First-principles data

PET-OMat-S (machine-learned potential) predicts that a neutral tin monovacancy (site 1 of 3) in Pb5SeSn3Te7 (space group Cm) (48-atom supercell, referenced to the pure elements) has an E_form of 0.62 eV.
vdW-DF-cx predicts that CdHg4Se4Te (space group I-4m2) (remark: doubtful: it includes the strain energy of another functional's geometry) has an enthalpy of formation of -0.18 eV/atom.